Relaxed structures from a DFT study of a Si vacancy near the interface of pseudomorphic Ge on Si(001)

They can include metastable forms and reference structures, such as a clean host or a free molecule. Learned potentials proposed many of the starting structures, and made any amorphous part.

A periodic cell (Ge120Si119, charge -4), relaxed in r2SCAN:
239
Lattice="12.174 0 0 0 12.174 0 0 0 33.8162" pbc="T T T"
Ge 7.928 0.616 0.704
Ge 11.582 1.834 0.7
Ge 3.06 3.052 0.699
Ge 6.71 4.269 0.702
Ge 10.364 5.485 0.702
Ge 1.842 6.703 0.699
Ge 5.493 7.921 0.701
Ge 9.145 9.138 0.704
Ge 0.626 10.356 0.701
Ge 4.278 11.576 0.7
Ge 0.004 0.004 2.172
Ge 3.657 1.223 2.172
Ge 7.308 2.438 2.174
Ge 10.962 3.655 2.173
Ge 2.439 4.874 2.172
Ge 6.091 6.091 2.174
Ge 9.742 7.306 2.173
Ge 1.222 8.525 2.172
Ge 4.874 9.744 2.172
Ge 8.525 10.96 2.175
Ge 1.828 0.615 3.633
Ge 5.479 1.83 3.637
Ge 9.132 3.049 3.635
Ge 0.61 4.267 3.635
Ge 4.262 5.484 3.635
Ge 7.914 6.7 3.636
Ge 11.566 7.919 3.633
Ge 3.045 9.136 3.634
Ge 6.696 10.352 3.635
Ge 10.35 11.571 3.636
Ge 9.73 1.218 5.1
Ge 1.21 2.436 5.097
Ge 4.862 3.654 5.098
Ge 8.514 4.87 5.101
Ge 12.164 6.09 5.099
Ge 3.644 7.306 5.098
Ge 7.294 8.522 5.101
Ge 10.947 9.74 5.1
Ge 2.426 10.958 5.096
Ge 6.077 12.172 5.101
Ge 7.901 0.608 6.566
Ge 11.556 1.828 6.562
Ge 3.034 3.043 6.562
Ge 6.686 4.26 6.565
Ge 10.336 5.483 6.566
Ge 1.815 6.698 6.563
Ge 5.467 7.912 6.567
Ge 9.118 9.132 6.566
Ge 0.599 10.35 6.563
Ge 4.249 11.561 6.565
Ge 3.634 1.213 8.027
Ge 7.282 2.429 8.032
Ge 10.939 3.651 8.027
Ge 2.415 4.866 8.027
Ge 6.069 6.082 8.033
Ge 9.715 7.304 8.034
Ge 1.198 8.521 8.03
Ge 4.845 9.731 8.036
Ge 8.499 10.953 8.034
Ge 12.154 12.172 8.028
Ge 1.806 0.606 9.49
Ge 5.453 1.818 9.497
Ge 9.111 3.039 9.488
Ge 0.588 4.258 9.492
Ge 4.238 5.471 9.493
Ge 7.886 6.698 9.502
Ge 11.543 7.914 9.492
Ge 3.018 9.12 9.504
Ge 6.668 10.344 9.498
Ge 10.326 11.563 9.493
Ge 9.711 1.213 10.959
Ge 1.186 2.427 10.957
Ge 4.829 3.639 10.96
Ge 8.495 4.86 10.953
Ge 12.148 6.083 10.954
Ge 3.617 7.284 10.969
Ge 7.259 8.519 10.973
Ge 10.926 9.736 10.96
Ge 2.402 10.952 10.958
Ge 6.051 12.166 10.969
Ge 7.883 0.601 12.422
Ge 11.538 1.812 12.425
Ge 3.002 3.029 12.433
Ge 6.662 4.252 12.407
Ge 10.324 5.469 12.413
Ge 1.794 6.665 12.439
Ge 5.424 7.918 12.444
Ge 9.094 9.13 12.423
Ge 0.578 10.345 12.424
Ge 4.217 11.561 12.435
Ge 3.588 1.202 13.911
Ge 7.265 2.429 13.875
Ge 10.931 3.645 13.88
Ge 2.372 4.824 13.923
Ge 6.048 6.069 13.873
Ge 9.708 7.292 13.87
Ge 1.195 8.511 13.877
Ge 4.793 9.742 13.921
Ge 8.492 10.954 13.894
Ge 12.133 12.16 13.899
Ge 5.436 1.817 15.333
Ge 9.1 3.034 15.322
Ge 4.224 5.458 15.338
Ge 7.878 6.686 15.324
Ge 11.541 7.902 15.316
Ge 6.648 10.349 15.341
Ge 1.764 0.584 15.398
Ge 0.555 4.175 15.411
Ge 2.951 9.163 15.407
Ge 10.313 11.553 15.369
Ge 9.706 1.235 16.811
Ge 4.808 3.624 16.813
Ge 8.493 4.862 16.789
Ge 12.151 6.077 16.784
Ge 3.627 7.298 16.79
Ge 7.283 8.516 16.787
Ge 10.965 9.71 16.808
Ge 6.016 12.169 16.81
Ge 1.066 2.318 16.944
Ge 2.255 10.952 16.946
Si 7.877 0.58 18.177
Si 2.975 2.987 18.222
Si 6.664 4.241 18.191
Si 10.329 5.484 18.188
Si 1.813 6.682 18.187
Si 5.462 7.917 18.184
Si 9.108 9.155 18.172
Si 4.185 11.561 18.218
Si 11.419 1.602 18.44
Si 0.377 10.445 18.44
Si 7.273 2.409 19.537
Si 10.922 3.639 19.516
Si 2.417 4.853 19.541
Si 6.091 6.09 19.53
Si 9.762 7.334 19.524
Si 1.232 8.528 19.514
Si 4.939 9.768 19.542
Si 8.803 11.059 19.519
Si 3.485 1.153 19.61
Si 11.226 11.859 20.253
Si 6.866 10.41 20.814
Si 1.537 0.502 20.901
Si 5.414 1.798 20.878
Si 9.123 3.04 20.901
Si 0.591 4.232 20.893
Si 4.263 5.477 20.885
Si 7.936 6.713 20.876
Si 11.608 7.923 20.898
Si 3.078 9.156 20.881
Si 9.952 1.138 22.025
Si 11.102 9.934 22.021
Si 6.169 0.006 22.212
Si 1.249 2.412 22.249
Si 4.892 3.652 22.238
Si 8.542 4.884 22.233
Si 0.025 6.081 22.235
Si 3.688 7.324 22.232
Si 7.375 8.576 22.206
Si 2.478 10.987 22.247
Si 8.077 0.62 23.461
Si 9.273 9.229 23.453
Si 11.578 1.853 23.578
Si 3.072 3.051 23.592
Si 6.729 4.269 23.587
Si 10.377 5.49 23.593
Si 1.86 6.703 23.589
Si 5.54 7.941 23.568
Si 0.656 10.338 23.576
Si 4.336 11.57 23.571
Si 0.042 0.011 24.919
Si 3.707 1.219 24.934
Si 7.391 2.414 24.882
Si 6.131 6.108 24.934
Si 9.797 7.378 24.875
Si 4.918 9.749 24.943
Si 8.591 10.979 24.882
Si 10.989 3.664 24.953
Si 2.474 4.88 24.951
Si 1.256 8.529 24.951
Si 1.868 0.614 26.289
Si 5.552 1.83 26.267
Si 9.165 3.054 26.3
Si 0.645 4.273 26.309
Si 4.306 5.497 26.302
Si 7.975 6.738 26.265
Si 11.601 7.923 26.298
Si 3.088 9.138 26.303
Si 6.766 10.364 26.269
Si 10.394 11.579 26.284
Si 6.138 0.005 27.642
Si 4.923 3.654 27.64
Si 8.561 4.896 27.64
Si 7.35 8.541 27.649
Si 9.778 1.223 27.656
Si 1.26 2.438 27.657
Si 0.031 6.098 27.665
Si 3.693 7.315 27.668
Si 10.991 9.752 27.656
Si 2.472 10.965 27.659
Si 7.951 0.618 29.019
Si 11.603 1.833 29.02
Si 3.09 3.052 29.009
Si 6.736 4.282 29.009
Si 10.379 5.486 29.023
Si 1.859 6.708 29.023
Si 5.522 7.929 29.018
Si 9.168 9.141 29.022
Si 0.643 10.358 29.021
Si 4.305 11.576 29.009
Si 0.028 0.006 30.387
Si 3.687 1.225 30.379
Si 7.336 2.449 30.377
Si 10.984 3.656 30.385
Si 2.465 4.874 30.38
Si 6.117 6.098 30.383
Si 9.766 7.311 30.387
Si 1.245 8.531 30.389
Si 4.9 9.751 30.384
Si 8.549 10.964 30.387
Si 1.857 0.618 31.748
Si 5.508 1.84 31.747
Si 0.636 4.269 31.748
Si 4.287 5.49 31.748
Si 9.156 3.051 31.752
Si 7.939 6.704 31.754
Si 11.59 7.921 31.754
Si 3.071 9.143 31.751
Si 6.722 10.358 31.754
Si 10.373 11.573 31.754
Si 6.107 0.009 33.107
Si 9.757 1.223 33.11
Si 1.238 2.44 33.106
Si 4.888 3.66 33.105
Si 8.54 4.874 33.111
Si 0.019 6.09 33.108
Si 3.67 7.311 33.106
Si 7.322 8.528 33.11
Si 10.974 9.744 33.111
Si 2.455 10.964 33.107

A periodic cell (Ge120Si119, charge -4), relaxed in r2SCAN:
239
Lattice="12.174 0 0 0 12.174 0 0 0 33.8162" pbc="T T T"
Ge 7.894 0.604 0.701
Ge 11.548 1.823 0.703
Ge 3.027 3.039 0.701
Ge 6.678 4.257 0.7
Ge 10.33 5.475 0.703
Ge 1.808 6.692 0.702
Ge 5.46 7.908 0.698
Ge 9.111 9.127 0.701
Ge 0.592 10.343 0.703
Ge 4.241 11.559 0.7
Ge 12.166 -0.001 2.173
Ge 3.642 1.215 2.172
Ge 7.296 2.434 2.172
Ge 10.95 3.652 2.175
Ge 2.427 4.869 2.172
Ge 6.077 6.086 2.172
Ge 9.729 7.304 2.173
Ge 1.209 8.521 2.175
Ge 4.861 9.737 2.171
Ge 8.512 10.956 2.173
Ge 1.819 0.61 3.636
Ge 5.471 1.827 3.633
Ge 9.126 3.042 3.634
Ge 0.605 4.261 3.636
Ge 4.254 5.479 3.635
Ge 7.905 6.695 3.633
Ge 11.559 7.913 3.636
Ge 3.039 9.132 3.635
Ge 6.688 10.347 3.634
Ge 10.342 11.566 3.634
Ge 6.089 0.003 5.097
Ge 9.745 1.22 5.1
Ge 1.222 2.438 5.102
Ge 4.873 3.655 5.098
Ge 8.525 4.871 5.097
Ge 0.004 6.09 5.101
Ge 3.654 7.307 5.099
Ge 7.307 8.524 5.097
Ge 10.96 9.743 5.099
Ge 2.44 10.963 5.1
Ge 7.919 0.611 6.561
Ge 11.573 1.829 6.568
Ge 3.052 3.049 6.566
Ge 6.704 4.263 6.562
Ge 10.354 5.479 6.563
Ge 1.832 6.701 6.568
Ge 5.484 7.917 6.562
Ge 9.136 9.133 6.562
Ge 0.617 10.354 6.564
Ge 4.268 11.573 6.567
Ge 0.02 0.006 8.035
Ge 3.672 1.229 8.036
Ge 7.32 2.439 8.029
Ge 10.973 3.658 8.033
Ge 2.45 4.878 8.033
Ge 6.102 6.091 8.026
Ge 9.754 7.309 8.027
Ge 1.233 8.532 8.03
Ge 4.884 9.746 8.027
Ge 8.536 10.962 8.028
Ge 1.851 0.615 9.5
Ge 5.501 1.842 9.502
Ge 9.148 3.046 9.493
Ge 0.628 4.265 9.498
Ge 4.281 5.488 9.494
Ge 7.929 6.703 9.49
Ge 11.581 7.922 9.489
Ge 3.063 9.143 9.495
Ge 6.711 10.355 9.491
Ge 10.365 11.571 9.492
Ge 6.114 0.009 10.959
Ge 9.767 1.224 10.96
Ge 1.254 2.443 10.969
Ge 4.9 3.675 10.971
Ge 8.54 4.876 10.953
Ge 0.022 6.1 10.954
Ge 3.687 7.32 10.957
Ge 7.332 8.533 10.956
Ge 10.977 9.748 10.959
Ge 2.468 10.966 10.971
Ge 7.941 0.615 12.423
Ge 11.599 1.829 12.423
Ge 3.089 3.043 12.44
Ge 6.724 4.293 12.441
Ge 10.367 5.49 12.411
Ge 1.858 6.707 12.407
Ge 5.515 7.932 12.431
Ge 9.153 9.147 12.426
Ge 0.634 10.358 12.421
Ge 4.302 11.573 12.438
Ge 0.029 0.003 13.894
Ge 3.721 1.221 13.917
Ge 7.325 2.447 13.878
Ge 10.984 3.665 13.869
Ge 2.47 4.888 13.875
Ge 6.146 6.135 13.92
Ge 9.762 7.313 13.881
Ge 1.254 8.527 13.873
Ge 4.933 9.755 13.912
Ge 8.558 10.972 13.9
Ge 1.872 0.609 15.342
Ge 9.153 3.053 15.32
Ge 0.64 4.272 15.324
Ge 4.296 5.499 15.338
Ge 11.595 7.922 15.322
Ge 3.084 9.14 15.331
Ge 5.564 1.796 15.402
Ge 7.964 6.783 15.412
Ge 6.756 10.374 15.4
Ge 10.381 11.579 15.368
Ge 9.725 1.243 16.812
Ge 1.234 2.441 16.787
Ge 4.893 3.658 16.789
Ge 8.541 4.879 16.784
Ge 0.025 6.095 16.79
Ge 3.71 7.332 16.811
Ge 10.987 9.721 16.809
Ge 2.504 10.961 16.809
Ge 6.261 0.01 16.942
Ge 7.453 8.637 16.946
Si 11.584 1.8 18.172
Si 3.058 3.04 18.184
Si 6.708 4.271 18.188
Si 10.363 5.473 18.189
Si 1.856 6.715 18.19
Si 5.543 7.969 18.222
Si 0.643 10.376 18.175
Si 4.336 11.57 18.217
Si 8.138 0.503 18.44
Si 9.275 9.355 18.437
Si 3.582 1.189 19.543
Si 7.291 2.424 19.513
Si 10.934 3.621 19.524
Si 2.43 4.865 19.531
Si 6.104 6.102 19.54
Si 9.772 7.319 19.516
Si 1.247 8.545 19.536
Si 11.895 12.069 19.519
Si 5.035 9.802 19.61
Si 9.477 11.271 20.252
Si 1.658 0.544 20.814
Si 5.445 1.799 20.882
Si 9.09 3.028 20.899
Si 0.586 4.242 20.876
Si 4.259 5.477 20.884
Si 7.931 6.723 20.893
Si 11.572 7.916 20.902
Si 3.107 9.156 20.877
Si 6.984 10.455 20.895
Si 9.598 1.02 22.026
Si 10.748 9.819 22.026
Si 1.147 2.378 22.206
Si 4.834 3.63 22.232
Si 8.499 4.872 22.233
Si 12.154 6.071 22.232
Si 3.631 7.303 22.237
Si 7.274 8.545 22.246
Si 2.355 10.947 22.212
Si 6.045 12.141 22.246
Si 11.424 1.728 23.457
Si 0.448 10.332 23.463
Si 7.868 0.616 23.576
Si 2.983 3.013 23.568
Si 6.664 4.251 23.588
Si 10.321 5.465 23.593
Si 1.794 6.685 23.586
Si 5.452 7.904 23.59
Si 9.12 9.103 23.576
Si 4.188 11.559 23.571
Si 3.604 1.204 24.943
Si 10.901 3.577 24.877
Si 2.391 4.846 24.934
Si 6.049 6.074 24.949
Si 1.133 8.538 24.885
Si 4.815 9.734 24.934
Si 8.48 10.942 24.918
Si 12.106 12.147 24.882
Si 7.267 2.424 24.95
Si 9.707 7.291 24.951
Si 1.757 0.59 26.269
Si 5.435 1.817 26.303
Si 9.097 3.031 26.297
Si 0.55 4.217 26.267
Si 4.217 5.458 26.3
Si 7.879 6.682 26.308
Si 11.532 7.899 26.299
Si 2.973 9.123 26.269
Si 6.655 10.341 26.288
Si 10.304 11.549 26.284
Si 1.173 2.412 27.649
Si 12.136 6.058 27.64
Si 3.6 7.298 27.642
Si 2.385 10.947 27.643
Si 9.706 1.201 27.655
Si 4.829 3.639 27.667
Si 8.492 4.855 27.665
Si 7.263 8.515 27.657
Si 10.918 9.729 27.656
Si 6.05 12.162 27.658
Si 7.88 0.597 29.02
Si 11.528 1.814 29.022
Si 3 3.026 29.018
Si 6.662 4.247 29.023
Si 10.318 5.47 29.023
Si 1.786 6.674 29.009
Si 5.434 7.902 29.01
Si 9.093 9.123 29.019
Si 0.57 10.337 29.019
Si 4.217 11.554 29.009
Si 3.62 1.205 30.384
Si 7.276 2.424 30.388
Si 10.928 3.644 30.388
Si 2.403 4.857 30.383
Si 6.056 6.081 30.382
Si 9.71 7.299 30.384
Si 1.184 8.507 30.378
Si 4.834 9.73 30.378
Si 8.492 10.949 30.388
Si 12.145 12.165 30.387
Si 4.233 5.468 31.747
Si 7.885 6.689 31.749
Si 3.013 9.119 31.746
Si 6.663 10.34 31.747
Si 1.799 0.6 31.753
Si 5.45 1.816 31.751
Si 9.103 3.037 31.753
Si 0.582 4.255 31.754
Si 11.537 7.907 31.752
Si 10.321 11.559 31.754
Si 9.719 1.213 33.11
Si 1.198 2.429 33.11
Si 4.85 3.645 33.106
Si 8.502 4.866 33.109
Si 12.152 6.083 33.109
Si 3.631 7.297 33.105
Si 7.283 8.517 33.106
Si 10.937 9.734 33.111
Si 2.414 10.947 33.106
Si 6.065 12.166 33.107

A periodic cell (Ge120Si119, charge -3, net moment 1 μB), relaxed in r2SCAN:
239
Lattice="12.174 0 0 0 12.174 0 0 0 33.8162" pbc="T T T"
Ge 7.913 0.609 0.705
Ge 11.566 1.827 0.704
Ge 3.044 3.044 0.704
Ge 6.696 4.262 0.703
Ge 10.349 5.478 0.704
Ge 1.826 6.696 0.703
Ge 5.478 7.913 0.703
Ge 9.129 9.13 0.705
Ge 0.609 10.348 0.705
Ge 4.261 11.566 0.706
Ge -0.001 0 2.173
Ge 3.651 1.218 2.175
Ge 7.304 2.436 2.173
Ge 10.957 3.652 2.174
Ge 2.434 4.87 2.173
Ge 6.086 6.088 2.173
Ge 9.738 7.303 2.173
Ge 1.217 8.521 2.174
Ge 4.869 9.738 2.174
Ge 8.521 10.957 2.174
Ge 1.824 0.61 3.635
Ge 5.478 1.828 3.635
Ge 9.13 3.045 3.635
Ge 0.608 4.262 3.636
Ge 4.259 5.479 3.635
Ge 7.912 6.696 3.635
Ge 11.564 7.913 3.635
Ge 3.043 9.13 3.635
Ge 6.694 10.348 3.636
Ge 10.347 11.566 3.635
Ge 6.085 0.001 5.099
Ge 9.738 1.218 5.099
Ge 1.216 2.436 5.1
Ge 4.869 3.654 5.099
Ge 8.52 4.87 5.099
Ge 12.172 6.088 5.101
Ge 3.65 7.304 5.1
Ge 7.303 8.521 5.1
Ge 10.954 9.739 5.098
Ge 2.432 10.957 5.098
Ge 7.912 0.61 6.563
Ge 11.564 1.828 6.564
Ge 3.043 3.046 6.564
Ge 6.694 4.262 6.564
Ge 10.345 5.48 6.565
Ge 1.824 6.697 6.565
Ge 5.477 7.913 6.564
Ge 9.129 9.131 6.564
Ge 0.606 10.349 6.563
Ge 4.258 11.566 6.561
Ge 12.172 0.001 8.028
Ge 3.651 1.218 8.027
Ge 7.304 2.436 8.029
Ge 10.955 3.654 8.03
Ge 2.433 4.871 8.031
Ge 6.084 6.087 8.031
Ge 9.735 7.306 8.032
Ge 1.213 8.523 8.029
Ge 4.867 9.74 8.026
Ge 8.519 10.958 8.028
Ge 1.825 0.61 9.491
Ge 5.477 1.826 9.491
Ge 9.13 3.046 9.494
Ge 0.607 4.262 9.495
Ge 4.258 5.479 9.496
Ge 7.907 6.699 9.497
Ge 11.562 7.914 9.495
Ge 3.041 9.134 9.49
Ge 6.692 10.349 9.491
Ge 10.345 11.567 9.491
Ge 6.085 0 10.957
Ge 9.738 1.218 10.957
Ge 1.217 2.434 10.959
Ge 4.867 3.649 10.958
Ge 8.52 4.872 10.96
Ge 12.17 6.088 10.961
Ge 3.648 7.31 10.956
Ge 7.296 8.527 10.962
Ge 10.952 9.741 10.958
Ge 2.432 10.959 10.957
Ge 7.912 0.607 12.42
Ge 11.565 1.825 12.421
Ge 3.045 3.037 12.427
Ge 6.693 4.258 12.42
Ge 10.345 5.481 12.429
Ge 1.823 6.702 12.421
Ge 5.466 7.925 12.429
Ge 9.125 9.135 12.422
Ge 0.605 10.354 12.419
Ge 4.258 11.567 12.422
Ge 12.168 0 13.89
Ge 3.658 1.211 13.898
Ge 7.303 2.431 13.886
Ge 10.951 3.647 13.888
Ge 2.431 4.869 13.878
Ge 6.084 6.091 13.876
Ge 9.738 7.313 13.89
Ge 1.211 8.529 13.886
Ge 4.853 9.75 13.903
Ge 8.522 10.959 13.891
Ge 0.607 4.26 15.341
Ge 4.258 5.48 15.334
Ge 7.907 6.701 15.341
Ge 1.822 0.607 15.352
Ge 5.496 1.802 15.361
Ge 9.131 3.017 15.353
Ge 11.558 7.944 15.355
Ge 3.013 9.161 15.368
Ge 6.692 10.352 15.352
Ge 10.345 11.568 15.36
Ge 9.739 1.206 16.848
Ge 1.198 2.43 16.813
Ge 4.873 3.649 16.794
Ge 8.522 4.863 16.788
Ge 12.169 6.098 16.789
Ge 3.642 7.311 16.795
Ge 7.317 8.529 16.814
Ge 10.948 9.756 16.849
Ge 2.368 10.972 16.868
Ge 6.139 12.166 16.857
Si 3.041 3.046 18.192
Si 6.707 4.235 18.197
Si 10.345 5.484 18.188
Si 1.81 6.725 18.199
Si 5.475 7.913 18.192
Si 4.258 11.567 18.201
Si 7.992 0.499 18.319
Si 11.579 1.787 18.254
Si 9.108 9.177 18.253
Si 0.512 10.464 18.333
Si 7.341 2.405 19.547
Si 10.954 3.659 19.527
Si 2.427 4.882 19.537
Si 6.092 6.077 19.536
Si 9.739 7.307 19.53
Si 3.64 1.218 19.553
Si 1.174 8.554 19.552
Si 4.876 9.74 19.553
Si 11.902 0.039 19.806
Si 8.777 10.937 19.789
Si 1.768 0.616 20.865
Si 5.492 1.814 20.89
Si 9.172 2.993 20.915
Si 0.604 4.268 20.895
Si 4.261 5.478 20.892
Si 7.918 6.689 20.895
Si 11.522 7.964 20.923
Si 3.027 9.143 20.89
Si 6.75 10.342 20.86
Si 9.92 1.026 22.003
Si 10.798 9.927 22.027
Si 4.882 3.647 22.243
Si 8.538 4.847 22.232
Si 12.16 6.109 22.233
Si 3.642 7.31 22.243
Si 7.297 8.52 22.249
Si 2.403 10.976 22.237
Si 6.121 12.154 22.234
Si 1.231 2.44 22.252
Si 8.041 0.594 23.473
Si 11.536 1.816 23.541
Si 9.168 9.134 23.543
Si 0.495 10.352 23.488
Si 3.054 3.052 23.601
Si 6.715 4.249 23.594
Si 10.349 5.478 23.598
Si 1.81 6.706 23.596
Si 5.473 7.905 23.598
Si 4.263 11.565 23.576
Si 12.169 -0.001 24.907
Si 3.663 1.213 24.947
Si 7.351 2.385 24.893
Si 10.964 3.635 24.93
Si 9.734 7.318 24.933
Si 1.182 8.564 24.904
Si 4.864 9.741 24.947
Si 8.533 10.954 24.905
Si 2.434 4.879 24.953
Si 6.091 6.077 24.952
Si 1.818 0.6 26.285
Si 5.511 1.817 26.281
Si 9.136 3.035 26.291
Si 0.606 4.256 26.303
Si 4.263 5.478 26.312
Si 7.919 6.697 26.306
Si 11.563 7.918 26.293
Si 3.021 9.134 26.287
Si 6.708 10.355 26.284
Si 10.35 11.564 26.283
Si 9.744 1.211 27.657
Si 1.22 2.426 27.658
Si 4.882 3.64 27.653
Si 8.524 4.861 27.657
Si 0.001 6.091 27.658
Si 3.647 7.313 27.659
Si 7.305 8.528 27.658
Si 10.955 9.743 27.657
Si 2.432 10.957 27.659
Si 6.095 12.17 27.658
Si 7.918 0.607 29.023
Si 11.567 1.823 29.023
Si 3.051 3.036 29.017
Si 6.699 4.257 29.023
Si 10.349 5.477 29.021
Si 1.826 6.697 29.024
Si 5.478 7.918 29.02
Si 9.131 9.133 29.023
Si 0.607 10.348 29.023
Si 4.263 11.565 29.018
Si 3.655 1.214 30.388
Si 7.306 2.432 30.389
Si 10.959 3.651 30.386
Si 2.438 4.866 30.382
Si 6.088 6.088 30.384
Si 9.738 7.304 30.385
Si 1.217 8.522 30.389
Si 4.869 9.741 30.388
Si 8.523 10.956 30.391
Si 0.001 12.173 30.39
Si 4.262 5.478 31.749
Si 1.828 0.608 31.754
Si 5.48 1.824 31.755
Si 9.132 3.044 31.753
Si 0.612 4.26 31.751
Si 7.914 6.695 31.752
Si 11.564 7.912 31.753
Si 3.044 9.131 31.754
Si 6.695 10.348 31.755
Si 10.349 11.565 31.756
Si 6.087 -0.001 33.114
Si 9.74 1.218 33.112
Si 1.219 2.434 33.111
Si 4.87 3.652 33.11
Si 8.523 4.87 33.111
Si 0.001 6.086 33.11
Si 3.652 7.303 33.11
Si 7.304 8.521 33.111
Si 10.956 9.738 33.114
Si 2.436 10.956 33.113
